Calculated properties

* Be<sub>15</sub>Ge<sub>16</sub>AsP<sub>32</sub> in P-4: r2SCAN atomic volume 17.7 Å3/atom
* Y<sub>5</sub>SiTe<sub>4</sub> in C2/m: r²SCAN+rVV10 atomic volume 28.3 Å3/atom
* VP<sub>4</sub> in C2/c: HSEsol atomic volume 16.2 Å3/atom
* CrBiCaO<sub>5</sub> in Pbca: r²SCAN+U atomic volume 14.6 Å3/atom
* In<sub>24</sub>Sc<sub>7</sub>YS<sub>48</sub> in R3: r²SCANh atomic volume 22.0 Å3/atom
* Sc<sub>17</sub>B<sub>36</sub>Te in R-3m: r2SCAN atomic volume 10.1 Å3/atom
* Cd3BeTe4 in P-43m: r2SCAN atomic volume 31.7 Å3/atom
* LaOs4Sb12 in Im-3: r²SCAN+rVV10 atomic volume 23.9 Å3/atom